- CaLaCd₂ (Fm3̄m): DFT (r2SCAN) formation energy per atom -0.4 eV atom⁻¹
- Cs₂NaScAs₂ (Ibam): DFT-PBE formation energy per atom -0.8 eV atom⁻¹